Calculated properties

ZnRh₅La₂B₂ in P4/mbm by r²SCAN → ⟨ε2^inter⟩ (800–2500 nm) 31
TlPd₅Sb in P4/mmm by r²SCAN → ⟨ε2^inter⟩ (800–2500 nm) 51
Ba2Pd2Ag in Immm by r²SCAN → ⟨ε2^inter⟩ (800–2500 nm) 19
Zn₃Ir₂NiZr₃ in P6̄2m by r²SCAN → ⟨ε2^inter⟩ (800–2500 nm) 45
AlTi₂N in R3m by r²SCAN → ⟨ε2^inter⟩ (800–2500 nm) 23
Sc₃CBi in Cmcm by r²SCAN → ⟨ε2^inter⟩ (800–2500 nm) 15
IrRh₂CoLa₆ in R3 by r²SCAN → ⟨ε2^inter⟩ (800–2500 nm) 33
V₂S in P4/nmm by r²SCAN+rVV10 → ⟨ε2^inter⟩ (800–2500 nm) 46
La2Rh4Ga3 in Cmce by r²SCAN → ⟨ε2^inter⟩ (800–2500 nm) 37
Sc2NiAs in Amm2 by r²SCAN → ⟨ε2^inter⟩ (800–2500 nm) 20
ZrSiAs in Pnma by r²SCAN → ⟨ε2^inter⟩ (800–2500 nm) 16
RhCoZrMg in P4mm by r²SCAN → ⟨ε2^inter⟩ (800–2500 nm) 40
CuRuP in Pmn2₁ by r²SCAN → ⟨ε2^inter⟩ (800–2500 nm) 36
Fe₆MnGe in P6̄m2 by r²SCAN → ⟨ε2^inter⟩ (800–2500 nm) 42
AlGa₂Sr in Pnma by r²SCAN → ⟨ε2^inter⟩ (800–2500 nm) 21
Ru₅TaY₂B₂ in P4/mbm by r²SCAN → ⟨ε2^inter⟩ (800–2500 nm) 33
Hf6CO in C2/m by r²SCAN → ⟨ε2^inter⟩ (800–2500 nm) 30
Cu3Ti-type SnCu₃ by r²SCAN → ⟨ε2^inter⟩ (800–2500 nm) 17
Lu₅Si₃B in P6₃/mcm by r²SCAN → ⟨ε2^inter⟩ (800–2500 nm) 28
Ti3RuRh2 in P4/mmm by r²SCAN → ⟨ε2^inter⟩ (800–2500 nm) 27
Pb₃Pt₂NiY₃ in P6̄2m by r²SCAN → ⟨ε2^inter⟩ (800–2500 nm) 31
UBiTe in P4/nmm by r²SCAN+rVV10 → ⟨ε2^inter⟩ (800–2500 nm) 20
La₄C₂Se in R3̄m by r²SCAN+rVV10 → ⟨ε2^inter⟩ (800–2500 nm) 8.4
Zr₂TeSe₂ in C2/c by r²SCAN → ⟨ε2^inter⟩ (800–2500 nm) 17
Cu₄SrSb₂ in R3̄m by r²SCAN → ⟨ε2^inter⟩ (800–2500 nm) 8.8
omega-Al₇Cu₂Fe by r²SCAN → ⟨ε2^inter⟩ (800–2500 nm) 39
Sn₉MgY₂ in P4/mmm by r²SCAN → ⟨ε2^inter⟩ (800–2500 nm) 97
InAu₆Ti₂ in C2/m by r²SCAN → ⟨ε2^inter⟩ (800–2500 nm) 35
Zr3ZnC in Cmmm by r²SCAN → ⟨ε2^inter⟩ (800–2500 nm) 30
Zr3Bi2Sb in Cmcm by r²SCAN+rVV10 → ⟨ε2^inter⟩ (800–2500 nm) 27
Al₂AuZr₂ in P4/mbm by r²SCAN → ⟨ε2^inter⟩ (800–2500 nm) 26
AlPtSi in F4̄3m by r²SCAN → ⟨ε2^inter⟩ (800–2500 nm) 11